aluminum tantalate (Cmc2_1), +1.5% strain applied along the [001] axis / PBE (remark: doubtful) / average electron effective mass: 2.16 mₑ
Al1 O6 Sc3 (R3) / PBEsol / average electron effective mass: 2.35 mₑ